First-principles data

Compound	Case	Functional	Remark	Result
SiHI₂ adsorbed at 13.4 Si nm⁻² precoverage on the Ni-terminated δ-Ni₂Si(100) surface (axes b<a<c)	1.05 nm² cell	rev-vdW-DF2	the surface itself rearranges	shortest bond between an Si atom of the adsorbate and an Si atom of the surface 2.35 Å; maximum I–Si bond distance in the adsorbate 2.49 Å; internal Si-H bond length of the adsorbate 1.49 Å
SiBr adsorbed on Si-terminated NbSi2(10-12) precovered with 15.6 Si per nm²	1.53 nm² cell	rev-vdW-DF2	the surface itself rearranges; an adsorbed state may be short-lived; the layer has a lower arrangement that the search missed; the layer is metastable	shortest bond between an Si atom of the adsorbate and an Si atom of the surface 2.30 Å; internal Si-Br bond length of the adsorbate 2.25 Å
SiH₃SiH₂SiH₂ on Ni/Si-terminated NiSi(111) + 0.6 iPr-dad/nm² precoverage	1.54 nm² cell, iPr-dad: 1,4-diisopropyl-1,4-diazabutadiene	rev-vdW-DF2	-	shortest bond between an Si atom of the adsorbate and an Si atom of the surface 2.32 Å; d_min(Si–Ni), adsorbate Si to surface Ni 2.51 Å; d_min(H–Ni), adsorbate H to surface Ni 1.71 Å; maximum Si–H bond distance in the adsorbate 1.60 Å; silicon–silicon bond length in the adsorbate 2.35 Å
SiF adsorbed on Si-terminated ZrSi₂(021) (axes c < a < b)	-	rev-vdW-DF2	-	shortest bond between an Si atom of the adsorbate and an Si atom of the surface 2.41 Å; d_min(Si–Zr), adsorbate Si to surface Zr 2.94 Å; internal F-Si bond length of the adsorbate 1.62 Å
cyclo[CH(SiI)CHCHCHCH] adsorbed on Si-terminated C49-TiSi₂(021) (axes a < c < b)	-	rev-vdW-DF2	some starts fell apart, so it may be short-lived	shortest bond between an Si atom of the adsorbate and an Si atom of the surface 2.34 Å; d_min(Si–Ti), adsorbate Si to surface Ti 2.86 Å; d_min(C–Si), adsorbate C to surface Si 1.98 Å; internal I-Si bond length of the adsorbate 2.52 Å; internal Si-C bond length of the adsorbate 1.93 Å; maximum C-C bond length within the adsorbate 1.55 Å
SiH3 adsorbed on Si-terminated PtSi(011) (axes b < a < c) precovered with 3.8 CH3 per nm²	1.58 nm² cell	rev-vdW-DF2	-	shortest bond between an Si atom of the adsorbate and an Si atom of the surface 2.35 Å; internal Si-H bond length of the adsorbate 1.50 Å
SiH₃SiH₂ on Si-terminated tetragonal MoSi₂(112) with 4.8 preadsorbed Cl atoms per nm²	1.24 nm² cell	rev-vdW-DF2	the surface itself rearranges; the layer rearranges into a higher form than its reference, and a lower one may exist	shortest bond between an Si atom of the adsorbate and an Si atom of the surface 2.37 Å; maximum Si–H bond distance in the adsorbate 1.50 Å; silicon–silicon bond length in the adsorbate 2.35 Å